Computed values

GeSi5N8 (Pm), -1.5% biaxial strain in the (100) plane; GFN1-xTB (tight binding); direction-averaged hole mass mh (harmonic mean): 1.831 m₀; strain energy Es: 5.472 meV per atom; mean in-plane stress (negative in compression): -5.118 GPa
cadmium sulfide (CdS) (Cmc2_1); PBE; direction-averaged hole mass mh (harmonic mean): 0.335 m₀; vs experimental value: CdS (phase not stated): hole mass = 0.8 m_e (weighted average)
h-BN (P63/mmc), +2% biaxial strain in the (0001) plane, other dimensions held; PBE (remark: doubtful); direction-averaged hole mass mh (harmonic mean): 0.927 m₀
Ge2SSe3 (C2), -1.2% biaxial strain in the (001) plane; r2SCAN (remark: doubtful); direction-averaged hole mass mh (harmonic mean): 0.550 m₀
Ba3Ti2PbO9 (Amm2), at 16 GPa; mBJ (remark: doubtful); direction-averaged hole mass mh (harmonic mean): 1.652 m₀
InAlMgO4 (R3m); LDA; direction-averaged hole mass mh (harmonic mean): 2.574 m₀
MgCdGa4O8 (F-43m), +1% uniaxial strain along [110]; AM05 (remark: doubtful); direction-averaged hole mass mh (harmonic mean): 2.901 m₀
Al3P2As (Imm2); r2SCAN; direction-averaged hole mass mh (harmonic mean): 0.334 m₀